First-principles data

Compound; Symmetry; Method; Volume [A^3/atom]
YSe₂; No. 129; r²SCAN; 22.9
K₄SnPbSe₂Te₂; No. 6; r2SCAN+rVV10+SOC; 39.2
Al4CN2O; I-42m; GGA-PBEsol; 10.8
ZrAu₂Zn; No. 123; GGA-PBEsol; 17.1